* silicon dioxide [#12], N-for-O substitution (N(O)) (site 2 of 8), 1 in 24: GW (G0W0 from r2SCAN) (remark: doubtful) computed widest gap near the Fermi level 4.825 eV [expt.: undoped SiO2 (phase not stated): band gap = 9.0 eV (indirect)]
* SrCa2O3 [P-3m1]: DFT (PBEsol) computed widest gap near the Fermi level 3.289 eV, computed gap between filled and empty levels 3.289 eV